When CoGa2(010) (space group Fddd, No. 70) (8.7 Å film) is calculated with r2SCAN, the calculated band-gap energy is 0.00 eV.

We ran PBEsol on CoPdGe2Si2(11-20) (space group R3m, No. 160) (5.9 Å film) and found that its calculated band-gap energy is 0.00 eV.

When CaLa2HfO6 (space group P21/c, No. 14) is calculated with PBEsol, the calculated band-gap energy is 4.38 eV.

We ran HSE06 on ScSeS(100) (space group P21, No. 4) (3.7 Å film) (remark: doubtful: the cell's symmetry or starting geometry may have kept it from a lower structure) and found that its calculated band-gap energy is 0.00 eV.

We ran HISS on ScSbO4(001) (space group P21/c, No. 14) (7.9 Å film) and found that its calculated band-gap energy is 4.72 eV.

When NbAu6Ni (space group P4/mmm, No. 123) is calculated with PBEsol+DMFT, the calculated band-gap energy is 0.00 eV.

We ran HSE06+D3 on a sheet of Te2As2S (space group R-3m, No. 166) (1 layer) and found that its calculated band-gap energy is 1.40 eV.

We ran BEEF-vdW on Ir2CoGe4 (space group C2/m, No. 12) and found that its calculated band-gap energy is 0.00 eV.

When a (010) film of Co2Pt2NiAl (about 7 Å thick (on the ordered crystal's own axes), with Ru for the outermost Al) is calculated with PBEsol, the calculated band-gap energy is 0.00 eV.

We ran HSE06 on TaMo3 (space group P4/nmm) and found that its calculated band-gap energy is 0.00 eV.

We ran HSE06 on La3Ir (space group Pnma) and found that its calculated band-gap energy is 0.00 eV.

We ran r²SCAN+SOC on the (001) surface of ZrRh8Sb2 (space group Immm) (12.1 Å film) and found that its calculated band-gap energy is 0.00 eV.

When FeCo8Ni3(10-10) (space group P-31m, No. 162) (11.1 Å film) is calculated with r2SCAN, the calculated band-gap energy is 0.00 eV.

We ran HISS on LaPtGa3 (space group I4mm, No. 107) and found that its calculated band-gap energy is 0.00 eV.

We ran HSE06 on CaPd2Sn (space group Pmmn, No. 59) and found that its calculated band-gap energy is 0.00 eV.

We ran HSE12 on Mg3Y3AuCu2 (space group P-62m, No. 189) and found that its calculated band-gap energy is 0.00 eV.

We ran HSE06 on Ta5W6Mo (space group Immm) and found that its calculated band-gap energy is 0.00 eV.

When Mo4C3(11-20) (space group R3m, No. 160) (6.0 Å film) is calculated with HSE06, the calculated band-gap energy is 0.00 eV.

We ran r2SCAN on Rh4Ni(10-11) (space group R-3m, No. 166) (9.2 Å film) and found that its calculated band-gap energy is 0.00 eV.

When a sheet of AgSb2F12 (space group P-1, No. 2) (2 layers) is calculated with HSEsol+SOC, the calculated band-gap energy is 0.00 eV.

When a (001) film of Sc3Ir2Ga4 (about 14 Å thick (on the ordered crystal's own axes), with Al for the outermost Ga) is calculated with r2SCAN, the calculated band-gap energy is 0.00 eV.

When Cs2ScAgF6(110) (space group Fm-3m, No. 225) (9.5 Å film) is calculated with HSE06, the calculated band-gap energy is 4.60 eV.

We ran vdW-DF-cx on the (010) surface of Hf3Pt2PdZnIn2 (space group Amm2) (6.4 Å film) and found that its calculated band-gap energy is 0.00 eV.

When the (10-10) surface of Ag2CrO2 (space group P-3m1) (5.0 Å film) is calculated with r²SCAN+SOC, the calculated band-gap energy is 0.00 eV.

When Ta8VCrC8 (space group P4/m, No. 83) is calculated with r2SCAN, the calculated band-gap energy is 0.00 eV.

We ran HSE06 on Li2RaSiS4(100) (space group I-42m, No. 121) (16.5 Å film) and found that its calculated band-gap energy is 3.70 eV.

We ran HISS on MgSc5Ir4(110) (space group P4/mmm, No. 123) (4.4 Å film) and found that its calculated band-gap energy is 0.00 eV.

When Ag4Al3 (space group R3) is calculated with HSE06, the calculated band-gap energy is 0.00 eV.

We ran HSEsol on CaAuGa(110) (space group C2/m, No. 12) (7.8 Å film) and found that its calculated band-gap energy is 0.00 eV.

When TiNb2Si6(001) (space group C222, No. 21) (13.1 Å film) is calculated with HSE06, the calculated band-gap energy is 0.00 eV.

As measured, bulk Te (P3121) has a band gap of 0.33 eV (298 K). When the (311) surface of Te (space group Pm-3m) (10.5 Å film) is calculated with HSE12s+SOC, the calculated band-gap energy is 0.00 eV.

We ran r²SCAN+SOC on Sc2SbSe(11-20) (space group P-6m2, No. 187) (5.9 Å film) and found that its calculated band-gap energy is 0.00 eV.